With DFT-HSE06, we obtain for the Y–Y complex (YHf–YHf) in hafnium oxide in Pca2_1, #29 (remark: the host may rearrange around Y_Hf–Y_Hf(+2)) a total spin moment for q = +2 of 2 μB.